First-principles data

At the r²SCAN level, oxygen-site arsenic in tetragonal BaTiO3 (space group P4mm) (lattice site of multiplicity 1 and Wyckoff letter b, bonded to 2 Ti, bond lengths averaging 2.05 Å) (remark: the perfect host is probably unstable at 0 K; this charge state isn't settled) shows an As–O nearest-neighbour bond length for charge +1 of 1.95 Å and a displacement of As from the lattice site in charge state +1 of 0.18 Å. According to DD-RSH-CAM, oxygen-site arsenic in corundum-type Ga2O3 has an As–O nearest-neighbour bond length for charge +3 of 1.78 Å, a displacement of As from the lattice site in charge state +3 of 1.34 Å, an As–O nearest-neighbour bond length for charge +1 of 1.87 Å, a displacement of As from the lattice site in charge state +1 of 0.77 Å, an As–Ga nearest-neighbour bond length for charge -1 of 2.21 Å and a displacement of As from the lattice site in charge state -1 of 0.07 Å. According to DD-RSH-CAM, interstitial arsenic in monoclinic ZrO2 has an As–O nearest-neighbour bond length for charge +5 of 1.73 Å, an As–O nearest-neighbour bond length for charge +3 of 1.72 Å, an As–O nearest-neighbour bond length for charge +1 of 2.03 Å, an As–O nearest-neighbour bond length for charge -1 of 1.88 Å and an As–Zr nearest-neighbour bond length for charge -3 of 2.52 Å. According to DD-RSH-CAM, interstitial arsenic in tetragonal HfO2 (remark: this charge state isn't settled) has an As–O nearest-neighbour bond length for charge +5 of 1.65 Å, an As–O nearest-neighbour bond length for charge +4 of 1.73 Å, an As–O nearest-neighbour bond length for charge +3 of 1.74 Å, an As–O nearest-neighbour bond length for charge -1 of 1.83 Å and an As–Hf nearest-neighbour bond length for charge -3 of 2.58 Å.